Computed values

At the optB88-vdW level, Cu2InGaSe4 (space group I-4) shows a computed smallest direct gap of 1.486 eV.
According to DFT-r2SCAN, NbW4CrN6 (space group P-6m2) (spins alternating (10-10) planes) has a volume of 10 Å³/atom.
According to MS-PBEl, AgCu3In3 (space group I4mm) has a density of states within about 0.2 eV of the Fermi level of 0.336 states/eV per atom.
According to WC, monoclinic FeCoPdNi (space group P2/m) ((001) plane strained biaxially by +0.5%) has a density of states within about 0.2 eV of the Fermi level of 0.925 states/eV per atom, a mean Fermi velocity of 3.178 10⁵ m/s, a spin polarisation near the Fermi level of -68.50 %, a largest spin moment on one atom of 2.909 μB, an energy relative to the unstrained cell of 0.886 meV/atom and a mean in-plane stress, positive in tension of 2.212 GPa.
According to MACE-MPA-0 (machine-learned potential), orthorhombic Au7AgCuSn3 (space group Imm2) (uniaxial [010] strain of +2.4%) has a volume of 19 Å³/atom.
According to PET-OMat-S (machine-learned potential), Ti3Pb5 (space group Pmmm) has a bulk modulus of 60 GPa.
At the PET-OMat-S (machine-learned potential) level, tetragonal ordered Hf0.5Ti0.5Zr2Si2 (space group P4/m) ((001) plane strained biaxially by +2%) shows an energy relative to the unstrained cell of 10.02 meV/atom and a mean in-plane stress, positive in tension of 4.344 GPa.
At the rev-vdW-DF2 level, trigonal ordered In0.125Ga0.875Te0.375Se0.625 (space group P3m1) shows a volume of 28 Å³/atom.